Calculated properties

According to HSE06-D3(BJ)//r²SCAN+rVV10, the etch step (*O)3Si(OCH3) + HF(g) + NH3(g) → (*O)3SiF + CH3OH(g) + NH3(g) (HF replacing OCH3, with NH3 as the proton's relay) on α-cristobalite SiO2(101) surface with 4.9 OCH3 groups per nm² (lateral cell size: 1.63 nm²) (remark: not checked against measurements) has a coadsorption energy E_coads of both reactant molecules (negative = bound) of -1.04 eV, an overall reaction energy (isolated reactants to isolated products) of -0.23 eV, a final-state energy relative to the separated reactants (products still adsorbed) of -1.02 eV and an E_des (both gaseous products together) of 0.79 eV.
According to RPBE//r²SCAN+rVV10, the etch step (*N)2(*NH)SiF + HF(g) + NH3(g) → (*N)(*NH)SiF2 + *NH + NH3(g) (HF breaking the Si-N back bond (to *N), with NH3 as the proton's relay) on F/NH-terminated β-Si3N4(0001) (6.0 F/nm², 6.0 NH/nm²) (lateral cell size: 1.50 nm²) (remark: not checked against measurements) has a coadsorption energy E_coads of both reactant molecules (negative = bound) of -0.55 eV.